Crystal & Space group & System & Functional & Result \\
\hline
CaIrIn & Pnma & - & r²SCAN & density of states N(E) averaged over approximately E_F ± 0.4 eV 0.441 states/eV per atom; Hill shear modulus 29.88 GPa; E_VRH 80.68 GPa; Poisson's ratio from the Hill-averaged bulk and shear moduli 0.350; longitudinal wave velocity of the polycrystalline aggregate 3.837 km/s; transverse elastic wave velocity in the polycrystal 1.842 km/s \\
Zn2CdPb4STe6 & Cm & - & HSE & theoretical direct gap E_g,dir 1.567 eV \\
TiSb3P & Pm & +2% uniaxial deformation along [010] & r2SCAN+SOC & density of states N(E) averaged over approximately E_F ± 0.2 eV 0.623 states/eV per atom \\
C2H3AuClN & P21/m & - & TASK & onset of the high-absorption region (α ≥ 10/μm) 4.745 eV; reflectivity R(λ = 589 nm) 8.883 %; n(589 nm) 1.849; extinction coefficient κ (λ = 589 nm) 0.000; n(193 nm) 1.723; extinction coefficient κ (λ = 193 nm) 0.915 \\